Calculated properties

* RuO4 adsorbed on OH-terminated 4H-SiC(0001), with one OH on each top Si atom, coverage 1.02 per nm², intact: HSE06-D3//r2SCAN+rVV10 (remark: not checked against measurements; the gap nearly closes, so it's sensitive to the cell and method; an idealized termination) adsorption energy (negative if bound) -0.41 eV
* amorphous multicomponent oxide with In, Ga and Zn cations in a mole ratio of 1:1:4, O atom (bonded to 1 In and 2 Zn; 3.59 Å from the defect) at interstitial H (charge +1; as a hydroxyl; nearest metals Ga at 2.4 Å, Zn at 2.6 Å, In at 2.6 Å, Ga at 3.1 Å and Ga at 3.5 Å): HSE06 on r2SCAN geometries (remark: such values missed their lab check; a learned potential made the glass) NQCC C_Q for ¹⁷O 4.72 MHz
* elementary step CHCHO* + * → HCO* + CH* on Ir(111): harmonic transition-state theory on RPBE//rev-vdW-DF2 log₁₀ of the forward rate constant kf (s⁻¹) at 200 °C 6.4, log₁₀ of the forward rate constant kf (s⁻¹) at 300 °C 7.5, log₁₀ of the forward rate constant kf (s⁻¹) at 400 °C 8.3, lg(k_rev/s⁻¹) at 300 °C, site-normalised, unit coverages 3.3
* Ti-substituted Pbca HfO2 (antipolar orthorhombic), Ti/(all cations) = 18.8%, stress-free, one quasi-random Hf26Ti6O64 cell: DFT-PBEsol (remark: not checked against measurements) shortest edge length of the pseudo-cubic unit cell 4.933 angstrom, bpc (apc ≤ bpc ≤ cpc) 5.001 angstrom, longest pseudocubic lattice constant 5.170 angstrom
* Mo (110), bare, inhibitor layer of butanal (bound by butanal → C4H7O* + ½ H2), 1.54 nm² cell: optB88-vdW//r2SCAN+rVV10 (remark: r2SCAN+rVV10 missed its lab check on layers' densities and losses) reaction energy per molecule for raising the grafting density from 0 to 0.7 nm⁻² -2.13 eV, reaction energy per molecule for raising the grafting density from 0.7 to 1.3 nm⁻² -2.15 eV, reaction energy per molecule for raising the grafting density from 1.3 to 2 nm⁻² -2.14 eV, reaction energy per molecule for raising the grafting density from 2 to 2.6 nm⁻² -2.20 eV, reaction energy per molecule for raising the grafting density from 2.6 to 3.9 nm⁻² -1.38 eV, reaction energy per molecule for raising the grafting density from 3.9 to 4.6 nm⁻² -0.92 eV
* P42/nmc tetragonal ZrO2, Sr on 6.25% of cation sites, compensating O vacancies on 3.12% of O sites, clamped to the polar phase's (111) plane at -2% biaxial strain, in its own lowest orientation, one quasi-random Zr30Sr2O62 cell: r2SCAN+rVV10 (remark: not checked against measurements; the tetragonal cell is distorted, and is tetragonal only on average) shortest edge length of the pseudo-cubic unit cell 5.119 angstrom, bpc (apc ≤ bpc ≤ cpc) 5.122 angstrom, longest pseudocubic lattice constant 5.166 angstrom
* an isolated pair of neutral La and W atoms, lowest electronic state found, positive if the W end is positive: scalar-relativistic r2SCAN μ at 0.4 Å separation -1.74 D, μ at 0.45 Å separation -3.16 D, μ at 0.5 Å separation -3.73 D, μ at 0.6 Å separation -1.45 D, μ at 0.7 Å separation -4.88 D, μ at 0.8 Å separation -4.87 D
* noncentrosymmetric orthorhombic Pca2₁ polymorph of Hf0.75Zr0.25O2, stress-free, one quasi-random Hf24Zr8O64 cell, uniform polarization reversal with oxygen crossing the cation planes, through Pbcm: DFT-PBEsol (remark: the same calculation in r2SCAN+rVV10 missed its lab check; real films switch at far lower fields) intrinsic switching field from the maximum slope of the energy path, forward 16.9 MV/cm, ideal coercive field from the steepest point of the switching energy profile, backward 17.1 MV/cm
* Si3Ge in the P-4m2 structure with 6.25% substitution of Ge by In (7.5×10²⁰ cm⁻³), ordered alloy, periodic array of neutral dopants, at the undoped r2SCAN lattice, no spin-orbit coupling: DFT-r2SCAN (remark: not checked against measurements) cell volume times rms matrix element of the dopant potential between valence states separated by 0.57 Å⁻¹ and lying 0.32 eV from the band edge 140 eV Å³
* gas-phase dissociative ionization e⁻ + AlMeEt → AlMe⁺ + C2H5 + 2 e⁻: r2SCAN-D4//ωB97X-D3(BJ) (remark: not checked against measurements) thermochemical reaction threshold ΔE(0 K) 9.28 eV
* ordered Hf0.5Zr0.5O2 (Pc), complex of interstitial oxygen and interstitial oxygen, polar orthorhombic phase, Hf and Zr in alternate (001) planes, charge -1, spin 1/2, about C1 symmetry, nucleus: Hf with 8 O at 2.03 to 2.31 Å, 4.31 Å from the atom with the most spin: DD-PBE0 on HSE06 geometries (remark: this charge is never the stable one; the isotropic part lacks core polarization) ¹⁷⁷Hf isotropic hyperfine parameter a_iso 9.23 MHz, ¹⁷⁷Hf anisotropic hyperfine parameter b (A∥ = a + 2b) 3.97 MHz
* bare Si(100) p(2×2) surface with tilted dimers, O atom (in C2F3O2; bonded to C, and to Si of the surface; one of 2 alike) of reacted CF3COOH (split into C2F3O2 (on Si) and H (on Si)), coverage 0.85 per nm²: HSE06 ΔSCF on r2SCAN+rVV10 geometries (remark: other products may be lower) O 1s core-level binding energy (CLBE, from the surface's pre-adsorption vacuum level, aligned to one measured peak) 536.23 eV
* W (110), bare, reaction [C2H3O2]* + Mo(C6H6)2 → [C2H3O2]Mo(C6H6)* + C6H6 at a full inhibitor layer of acetic acid (bound by AcOH → C2H3O2* + ½ H2; 7.4 per nm²), less one molecule per cell,, 1.48 nm² cell, gas at 10 Pa: transition-state theory on rev-vdW-DF2//r2SCAN+rVV10 (remark: not checked against measurements; a lower path may exist; from a constrained structure, not a true saddle; the top may be a constrained point on the way into the layer; the true top may be higher; with estimated vibrations) Arrhenius parameter Ea for the rate constant from the adsorbed state at 250 °C 2.98 eV, log10 of the surface reaction rate constant relative to the adsorbed state, k in s⁻¹, T = 250 °C -16.7
* wurtzite GaN, complex of a gallium-site vacancy and iron substituting for gallium, charge -3, spin 5/2, about C1 symmetry, nucleus: Ga with 4 N at 1.93 to 1.96 Å, 3.18 Å from the atom with the most spin: PBEsol on HSE06 geometries (remark: the isotropic part lacks core polarization) Fermi contact term for ⁶⁹Ga 9.18 MHz, axial hyperfine coupling constant b of ⁶⁹Ga (with A∥ = a + 2b) 1.04 MHz
* bcc Cs, r2SCAN structure: PBEsol + Boltzmann transport with a constant mean free path (remark: the same calculation in r2SCAN missed its lab check) 295 K Hall concentration (unsigned, from the mean Hall coefficient) 0.847 ×10²² cm⁻³, μ_Hall/ℓ (T = 295 K, MFP ℓ in nm) 2.35 cm² V⁻¹ s⁻¹
* P-site-doped InP (F-43m) with 3.1×10²⁰ S atoms per cm³ (1.56% of that sublattice), periodic array of neutral dopants, at the undoped r2SCAN+rVV10 lattice, no spin-orbit coupling: TASK on r2SCAN geometries (remark: not checked against measurements) number of free electrons per dopant atom 1
* α-Si3N4 (P31c), H on N's site, on the 2a site with 3 Si neighbours at a mean 1.73 Å: DFT-HSE06 (remark: a further charge may be stable) highest stable charge state 2 e
* gas-phase reaction Si2Cl6 → SiCl4 + SiCl2: ωB97M-V//PBE0-D3(BJ) (remark: not checked against measurements) molar enthalpy of reaction at 298 K 128.4 kJ/mol
* wurtzite-type Al0.75Sc0.25N containing 8.33 at.% substitutional phosphorus on an anion basis, stress-free, one quasi-random Al36Sc12P4N44 cell, single domain: DFT-r2SCAN (remark: the same calculation in r2SCAN+rVV10 missed its lab check) d33 12.2 pm/V, d31 -4.2 pm/V, d15 -2.0 pm/V, effective thin-film piezoelectric constant d33,f, clamped in plane, along c 8.53 pm/V
* O-deficient orthorhombic Pca2_1 HfO2 with uncompensated vacancies on 4.69% of the O sites, stress-free, Hf32O61 cell, uniform polarization reversal through the tetragonal structure: r2SCAN+rVV10 average anion displacement relative to the cations 0.621 angstrom, effective charge of an anion over its travel -1.94 e
* a-SiO2 with a surface OH coverage of 4.1 per nm², reaction C4H12NSi* + H2 → C4H13NSi + H* at a full inhibitor layer of bis(dimethylamino)dimethylsilane (bound by SiMe2(NMe2)2 + H* → SiC4H12N* + C2H7N; 2.1 per nm²), 1.45 nm² cell: ωB97M-V//r2SCAN+rVV10 (remark: r2SCAN+rVV10 missed its lab check on layers' densities and losses; one patch of a glass that a learned potential made; the slab has a lower form) activation energy from the adsorbed state 2.74 eV, transition-state energy relative to the separated reactants 2.64 eV, reaction energy to the adsorbed products, relative to the separated reactants 1.06 eV, reaction energy between isolated reactants and isolated products 1.76 eV, energy required to desorb the gaseous product 0.69 eV
* orthorhombic antipolar polymorph of Hf0.25Zr0.75O2 with Pbca symmetry, stress-free, one quasi-random Zr24Hf8O64 cell: DFT (LDA) (remark: not checked against measurements) total energy relative to the ferroelectric orthorhombic phase (Pca21) -14.5 meV per formula unit
* gas-phase reaction e + AlCl(OH)2 → OH⁺ + AlCl(OH) + 2e: CCSD(T)//ωB97X-D3(BJ) (remark: not checked against measurements) thermochemical reaction threshold ΔE(0 K) 18.45 eV
* the aqueous equilibrium [InCl5(H2O)]²⁻ + Cl⁻ ⇌ [InCl6]³⁻ + H2O: LC-ωPBE-D3(BJ)/SMD//B3LYP-D4 with no outer waters (remark: the same calculation in ωB97M-V/SMD missed its lab check; the method's mean absolute error on like measurements is 8.8 log units) base-10 logarithm of the binding constant K at 25 °C -1.5